{"compound": "Mn3Co6Ga2Si", "space_group": "I4/mmm, #139", "system": "(001)-plane biaxial strain: -1%", "method": "MACE-MPA-0 (machine-learned potential)", "energy difference ΔE with respect to the unstrained lattice [meV per atom]": 1.415, "mean biaxial stress (tension positive) [GPa]": -1.924}
{"compound": "Y2GeO5 (yttrium oxyorthogermanate)", "space_group": "C2/c, #15", "system": "(100)-plane biaxial strain: +2.4%", "method": "HSE06@PBE", "computed direct band gap [eV]": 5.857}
{"compound": "ordered Hf0.5Ti0.5N", "space_group": "P4/mmm, #123", "system": "(001)-plane biaxial strain: +1%", "method": "LAK", "remark": "doubtful", "energy difference ΔE with respect to the unstrained lattice [meV per atom]": 4.548}
{"compound": "ordered CdS0.375Se0.625", "space_group": "C2/m, #12", "method": "PET-MAD-S 1.6 (machine-learned potential)", "G_VRH [GPa]": 32.24, "Young's modulus (Voigt–Reuss–Hill average) [GPa]": 83.90, "polycrystalline Poisson's ratio ν (Hill average)": 0.301, "isotropic aggregate VP [km s⁻¹]": 4.144, "shear sound speed (polycrystalline) [km s⁻¹]": 2.211, "Debye temperature from elastic constants [K]": 262.9}
{"compound": "GdYBr6", "system": "atomically thin sheet, in-plane εxx = εyy = +1%", "method": "DFT (r2SCAN)", "maximum atom-resolved spin moment [μ_B]": 6.765}
{"compound": "Zr2NbCN2", "space_group": "P-3m1, #164", "method": "DFT (PBE)", "average volume per atom [A^3/atom]": 12.0}
{"compound": "Cu (copper)", "system": "(001)-plane biaxial strain: +1%", "method": "EAM (force field)", "energy difference ΔE with respect to the unstrained lattice [meV per atom]": 0.726, "mean biaxial stress (tension positive) [GPa]": 0.947}
{"compound": "Ba2NbPbO6", "space_group": "P4/mmm, #123", "system": "at a pressure of 2.5 GPa", "method": "DFT (PBEsol)", "density of states within about 0.2 eV of the Fermi energy [states/eV per atom]": 0.083}